Formula & Space group & Functional & Result \\
\hline
trigonal TaV$_3$Ge$_2$C$_2$ & P3m1 & MACE-MPA-0 (machine-learned potential) & elastic stiffness c44 115.3 GPa; Hill-averaged Poisson ratio 0.276; longitudinal sound velocity v$_l$ (polycrystalline) 6.250 km/s; S-wave velocity of the polycrystalline material 3.478 km/s; elastic Debye temperature θ$_D$ 497.6 K \\
cubic RuRhCdSn & F$\bar{4}$3m & GGA-PBEsol & elastic stiffness c44 97.43 GPa; Hill-averaged Poisson ratio 0.310; longitudinal sound velocity v$_l$ (polycrystalline) 5.102 km/s; S-wave velocity of the polycrystalline material 2.675 km/s; elastic Debye temperature θ$_D$ 353.7 K \\
cubic BaSrAuSb & F$\bar{4}$3m & GGA-PBEsol & elastic stiffness c44 16.93 GPa; Hill-averaged Poisson ratio 0.282; longitudinal sound velocity v$_l$ (polycrystalline) 3.051 km/s; S-wave velocity of the polycrystalline material 1.681 km/s; elastic Debye temperature θ$_D$ 176.8 K \\
tetragonal GaPO$_4$ & I$\bar{4}$ & PET-OMAD-S (machine-learned potential) & elastic stiffness c44 27.82 GPa; Hill-averaged Poisson ratio 0.157; longitudinal sound velocity v$_l$ (polycrystalline) 4.213 km/s; S-wave velocity of the polycrystalline material 2.688 km/s; elastic Debye temperature θ$_D$ 355.8 K \\
rhombohedral ordered PbHgSe$_{0.5}$Te$_{1.5}$ & R$\bar{3}$m & GGA-PBEsol & elastic stiffness c44 19.93 GPa; Hill-averaged Poisson ratio 0.358; longitudinal sound velocity v$_l$ (polycrystalline) 2.846 km/s; S-wave velocity of the polycrystalline material 1.340 km/s; elastic Debye temperature θ$_D$ 146.4 K \\
PdIn2 & Fm-3m & GGA-PBEsol & elastic stiffness c44 28.84 GPa; free-carrier plasma energy averaged over all directions 8.040 eV; ρ$_{0λ}$ averaged over transport directions 9.124 10⁻¹⁶ Ω m²; Hill-averaged Poisson ratio 0.363; longitudinal sound velocity v$_l$ (polycrystalline) 3.833 km/s; S-wave velocity of the polycrystalline material 1.776 km/s \\
cubic LiCu$_3$TiSe$_4$ & P$\bar{4}$3m & HISS & elastic stiffness c44 19.14 GPa; Hill-averaged Poisson ratio 0.289; longitudinal sound velocity v$_l$ (polycrystalline) 3.828 km/s; S-wave velocity of the polycrystalline material 2.085 km/s; elastic Debye temperature θ$_D$ 250.8 K \\
hexagonal Sc$_3$Al$_4$Ge$_2$ & P$\bar{6}$2m & SevenNet-l3i5 (machine-learned potential) & elastic stiffness c44 32.54 GPa; Hill-averaged Poisson ratio 0.331; longitudinal sound velocity v$_l$ (polycrystalline) 5.558 km/s; S-wave velocity of the polycrystalline material 2.797 km/s; elastic Debye temperature θ$_D$ 355.4 K \\